DFT results

[r2SCAN meta-GGA] fcc Ag, +0.75% biaxial strain in the (111) plane (remark: doubtful: the k-mesh, or the interpolation on it, may be too coarse): total energy per atom referenced to zero strain = 0.801 meV per atom, mean in-plane stress (negative in compression) = 1.172 GPa
[TASK] Fe13Ga3 (space group Amm2, orthorhombic), at 10 GPa: theoretical electronic band gap = 0.00 eV